Simulation summary

r²SCAN predicts that TiV13Co2 (space group Imma) (intermediate defect pair) has a closest separation of the Ti atom pair of 4.078 Å.
PBEsol gives Sc8TiC6 (space group P1) (close pair) a closest separation of the Ti atom pair of 2.956 Å.